Compound; Space group; Case; Method; Remark; Result
Ga8SSe3Te4; P1; -; rVV10; -; "a-axis length 4.001 Å; b 6.902 Å; unit-cell edge length c 16.93 Å"
In3Ga2As3Sb2; Imm2; (010) surface, 4.3 Å film; PET-OMAD-S (machine-learned potential); -; surface energy γ 0.44 J/m2
YbNi2B2C; I4/mmm; -; DFT (LDA); -; N(E) within ~0.2 eV of E_F 0.220 states/eV per atom
Cd3Pb4Se4Te3; Cm; -; SevenNet-l3i5 (machine-learned potential); -; highest Γ-point phonon frequency of the simulation cell 157.8 cm⁻¹
BaSrPt2Ga2; P-3m1; -; TM; doubtful: it includes the strain energy of another functional's geometry; formation energy per atom -0.66 eV atom⁻¹
As2Ba3BiNa3; -; (10-10) surface slab, with a thickness of about 7 Å, orientation given in the ordered crystal's own axes; hybrid DFT (HSE06); -; E_vac − E_CBM 1.83 eV
Sc2Te3(0001) slab; R-3c; film thickness 13.2 Å; GW (G0W0@r2SCAN); -; calculated energy band gap 1.69 eV
La2O6W; P21/c; chlorine substitutional on oxygen (site 2 of 3), 4.17% Cl-doped; r2SCAN+rVV10; -; total magnetic moment per cell 1 μ_B
tetragonal perovskite HfO3Sr; -; cadmium substitutional on strontium, site fraction 1/8; r2SCAN+D3(BJ); doubtful: the cell's symmetry or starting geometry may have kept it from a lower structure; energy of substitution 5.01 eV
Pd3Pt4Ru; I4/mmm; -; MACE-MPA-0 (machine-learned potential); -; "elastic constant C44 101.5 GPa; Poisson's ratio (Voigt–Reuss–Hill average) 0.343; polycrystalline longitudinal sound velocity 4.448 km/s; v_t (polycrystal) 2.174 km/s; θ_D from elastic constants 293.3 K"
Mo3Nb5; P4/mmm; neutral interstitial carbon, 32 atoms per supercell; hybrid DFT (HSE06); -; N(E) within ~0.4 eV of E_F 0.676 states/eV per atom
CrIr4; -; (110) surface slab, approximately 8 Å thick, {210} in cubic notation, with gold replacing the outermost iridium; DFT (r2SCAN); doubtful; work function Φ 5.01 eV
Ba5Se4Te; Immm; -; DFT (PBEsol); -; "hole effective mass m_h* harmonically averaged over directions 0.476 m_e; shear modulus (VRH average) 21.56 GPa; Hill-averaged Young's modulus 54.41 GPa; Poisson's ratio (Voigt–Reuss–Hill average) 0.262; polycrystalline longitudinal sound velocity 3.603 km/s"
GeScTe3; P21/m; freestanding sheet, thickness of 2 layers; DFT (r2SCAN); -; work function Φ 5.46 eV
AlSiTa4(100) slab; I422; film thickness 9.3 Å; DFT (LDA); -; N(E) within ~0.2 eV of E_F 0.835 states/eV per atom
Al4Ir2NiRu(110) slab; P4mm; film thickness 10.5 Å; BLYP; doubtful: it includes the strain energy of another functional's geometry; surface energy γ 1.40 J/m2